Formula	Symmetry	System	lab value	Theory	Remark	Result
Ta2WMo2(010)	Cm	film 4.5 angstroms in thickness	-	PBE	-	calculated E_g 0.00 eV
AlInGa2O6	R3	-	-	PBE	-	average volume per atom 10.5 A^3/atom
Pb3GeSi3C5	P3m1	-	-	PBE	-	a-axis length 3.562 angstrom; c 17.84 angstrom
CaGa2(10-10)	P6_3/mmc	film 15.7 angstroms in thickness	-	PET-OMat-S (machine-learned potential)	-	surface energy γ 1.15 J m-2
TiTaC2(10-10)	R-3m	film 4.5 angstroms in thickness	-	PBEsol	-	average nearest-neighbor distance ⟨d_NN⟩ 2.028 angstrom; vertical distance between the film's topmost and bottommost nuclei 3.402 angstrom; shortest interatomic distance d_min 1.996 angstrom
zinc-blende SnGe(110)	-	8.6-Å-thick slab passivated with hydrogen	-	PBE+SOC	-	electron affinity χ 3.75 eV
ferroelectric sodium nitrite(010)	-	film 8.1 angstroms in thickness	bulk NaNO2 (Imm2): optical gap = 3.14 eV (single crystal, 298 K, approximate, optical absorption edge)	HSE06@PBE	-	calculated minimum direct band gap 3.765 eV
ScAl2N3	P6_3mc	neutral scandium interstitial (Sc_i), 48-atom supercell	-	HSE06+D3(BJ)	-	calculated widest band gap in the vicinity of the Fermi level 2.031 eV; calculated energy separation between the highest filled and lowest empty states 0.886 eV; M_tot per cell 1 Bohr magnetons; max. atomic spin moment m_s 0.366 Bohr magnetons
In3GaAs2Sb2	R3m	neutral Ga vacancy, 32-atom cell	-	AM05	-	calculated energy separation between the highest filled and lowest empty states 0.000 eV
Hf2CN	P4/mmm	-	-	r2SCAN	doubtful: it includes the strain energy of another functional's geometry	mixing enthalpy with respect to Fm-3m HfC and Fm-3m HfN -74.99 meV per atom
GaAlPSb	R3m	-	-	PBEsol	-	formation energy per atom -0.11 eV/atom
GeSi2C2Sn	Cm	-	-	PBE	-	density of states N(E) averaged over approximately E_F ± 0.2 eV 0.094 states/eV per atom
wurtzite carborundum	-	-	band gap = 3.3 eV (2H, 298 K, indirect, approximate)	HSE06	-	calculated widest band gap in the vicinity of the Fermi level 3.185 eV; calculated energy separation between the highest filled and lowest empty states 3.185 eV
PdAu(10-10)	R-3m	film 4.1 angstroms in thickness	-	PBEsol	-	density of states N(E) averaged over approximately E_F ± 0.2 eV 1.041 states/eV per atom
In4AsP3	P-43m	-	-	PBEsol	-	calculated widest band gap in the vicinity of the Fermi level 0.308 eV; calculated energy separation between the highest filled and lowest empty states 0.308 eV
Cs2CdHgBr6	Fm-3m	-	-	HSE06	-	calculated E_g 0.65 eV